- CsAuCl2 [R-3m]: r2SCAN+rVV10 Cs 5p electron count per atom (filled states) 6.0, cesium 5p band centre (filled states only, valence band top at zero) -6.71 eV, Au 5d electron count per atom (filled states) 9.6, gold 5d band centre (filled states only, valence band top at zero) -1.49 eV, Cl 3p electron count per atom (filled states) 5.6, chlorine 3p band centre (filled states only, valence band top at zero) -2.09 eV
- GaIn2TlF6 [R-3, No. 148]: r2SCAN shifted to the HSE06 gap long-wavelength refractive index 1.95, ε∞ 3.82, optical constant n at 589 nm 2.06, long-wavelength Δn 0.263, refractive-index anisotropy at 589 nm 0.347, Abbe number Vd 12
- Zn3Cu2Sr [P6/mmm, No. 191]: r²SCAN volume per atom 17.2 Å³/atom
- AgKRb2F5 [C2/m, No. 12]: r²SCAN energy above the ground-state hull 67 meV/atom, cohesive energy per atom 3.44 eV atom⁻¹, mass per unit volume 3.94 g/cm^3
- PrOF [R-3m]: r2SCAN shifted to the HSE06 gap ordinary index no at 589 nm (E ⊥ c) 1.85, c-axis refractive index at 589 nm 1.82
- C15H11ClN2O3 [P-1, No. 2]: r2SCAN+rVV10 me* at 9° from the (100) plane normal 4.1 m_e, electron effective mass at 7° from [01−1] 12 m_e, electron effective mass at 7° from [011] 39 m_e
- Pd4Zn3In2 [C2/m]: r²SCAN DOS(EF) 0.27 per eV per atom
- Sn2RhLa4 [P2_1/m, No. 11]: r²SCAN lanthanum 5d density of states at the Fermi energy per eV per lanthanum atom 0.49, lanthanum 4f density of states at the Fermi energy per eV per lanthanum atom 0.054, rhodium 4d density of states at the Fermi energy per eV per rhodium atom 0.15, tin 5s density of states at the Fermi energy per eV per tin atom 0.009, tin 5p density of states at the Fermi energy per eV per tin atom 0.17